DFT-r2SCAN predicts that In replacing Hf near the interface of an amorphous HfO2 layer on amorphous In2O3 (5.4 Å into the amorphous HfO2 from interface 1, at a site bonded to 7 O) (remark: one site in one model; includes a wider rearrangement of the stack; involves a charge at which the stack's own anions bond to each other; the same calculation in HSE06 missed its lab check) has an Et − Ev (+1/-1), a-In2O3 of 0.29 eV.